First-principles data

Formula & System & Functional & Remark & Coating-induced spin moment change of the ferromagnetic slab [μB per molecule] \\
\hline
bare Co(0001) surface & ordered monolayer of the alkyne C20H38 (R-C≡CH → RCC* + ½ H2, R = octadecyl), 3.81 × 10¹⁴ molecules/cm², 1 per cell & r²SCAN+rVV10 on rev-vdW-DF2 geometries & not checked against measurements; uncertain by about 0.2 μB & -0.3 \\
bare Ni(111) surface & ordered monolayer of the phosphonic acid C12H24F3O3P (R-PO(OH)2 → RPO3H* + ½ H2, R = 12,12,12-trifluorododecyl), 4.81 × 10¹⁴ molecules/cm², 1 per cell & r²SCAN+rVV10 on rev-vdW-DF2 geometries & not checked against measurements; uncertain by about 0.2 μB & 0.1 \\